DFT results

With r²SCAN, we obtain for ZnCd2Se3 (I212121) an alloy formation enthalpy from the P6222 parent compounds ZnSe and CdSe of 11.05 meV atom⁻¹.
Calculations on Zn$_{2}$CdSe$_{3}$ (I2$_{1}$2$_{1}$2$_{1}$) with LDA (remark: doubtful: it includes the strain energy of another functional's geometry) yield an alloy formation enthalpy from the P6222 parent compounds ZnSe and CdSe of 13.17 meV atom⁻¹.